Ti<sub>2</sub>SiGe (space group C2/m), neutral point defect V<sub>Ge</sub>, 28-atom cell, from the pure elements by PET-OMat-S (machine-learned potential) (remark: doubtful: the cell's symmetry or starting geometry may have kept it from a lower structure) => formation energy 1.79 eV
SnPtS<sub>2</sub>Se<sub>2</sub> (space group P3m1), neutral point defect V<sub>S</sub> (next to 3 Sn), 24-atom cell, from the pure elements by rev-vdW-DF2 => formation energy 1.55 eV
Zn<sub>2</sub>SSe (space group P3m1), neutral point defect Zn<sub>i</sub>, 36-atom cell, from the pure elements by GGA-PBE (remark: doubtful: it includes the strain energy of another functional's geometry) => formation energy 2.99 eV
beta-MoSi2 (space group P6222), neutral Li interstitial, 27-atom cell, Mo-rich by GGA-PBEsol (remark: doubtful) => formation energy 4.89 eV
VNbO4 (space group Imm2), neutral O vacancy (next to 1 Nb and 2 V), 24-atom cell, from the pure elements by GGA-PBEsol => formation energy 5.14 eV
VIr3 (space group I4/mmm), neutral V-on-Ir antisite (site 1 of 2), 32-atom cell, Ir-rich by GGA-PBE (remark: doubtful: it includes the strain energy of another functional's geometry) => formation energy 1.28 eV
Ir<sub>2</sub>AgCu<sub>2</sub>Al<sub>5</sub> intermetallic (space group Cm), neutral point defect V<sub>Cu</sub> (10-fold site), 30-atom cell, from the pure elements by GGA-PBE => formation energy 1.11 eV
InGa<sub>4</sub>N<sub>5</sub> (indium gallium nitride) (space group I-4), neutral point defect He<sub>i</sub>, 30-atom cell, from the pure elements by PET-OMat-S (machine-learned potential) => formation energy 1.99 eV
YSc<sub>2</sub>InN<sub>4</sub> (yttrium scandium indium nitride) (space group R3m), neutral point defect V<sub>Y</sub>, 32-atom cell, from the pure elements by GGA-PBE (remark: doubtful: it includes the strain energy of another functional's geometry) => formation energy 7.76 eV
Se (space group P3<sub>1</sub>21), neutral point defect Se<sub>i</sub>, 27-atom cell, from the pure elements by PET-OMAD-S+D3(BJ) (machine-learned potential) => formation energy 2.27 eV
Mg<sub>2</sub>ZnO<sub>3</sub> (magnesium zinc oxide) (space group P-3m1), neutral point defect V<sub>Zn</sub>, under +3% of biaxial strain in the (0001) plane ({111} on the underlying cubic axes), 24-atom cell, from the pure elements by LDA (remark: doubtful: it includes the strain energy of another functional's geometry) => formation energy 5.62 eV
TaSiC<sub>2</sub> (space group R3m), neutral point defect V<sub>Si</sub>, 28-atom cell, from the pure elements by optB86b-vdW (remark: doubtful: it includes the strain energy of another functional's geometry) => formation energy 3.61 eV
Ba2Mg (space group I4/mcm), neutral Mg vacancy, 24-atom cell, Ba-rich by GGA-PBEsol => formation energy 0.41 eV
Si<sub>2</sub>GeSn (space group P-4m2), neutral point defect V<sub>Sn</sub>, 32-atom cell, from the pure elements by GGA-PBE => formation energy 2.69 eV
Cd<sub>2</sub>AsP<sub>3</sub> (space group C2), neutral point defect Cd<sub>i</sub>, 24-atom cell, from the pure elements by PET-MAD-S 1.6 (machine-learned potential) => formation energy 0.95 eV
Hf<sub>2</sub>TiSe<sub>6</sub> (hafnium titanium selenide) (space group C2/m), neutral point defect V<sub>Se</sub> (next to 1 Hf and 2 Ti), 27-atom cell, from the pure elements by optB88-vdW (remark: doubtful: it includes the strain energy of another functional's geometry) => formation energy 2.53 eV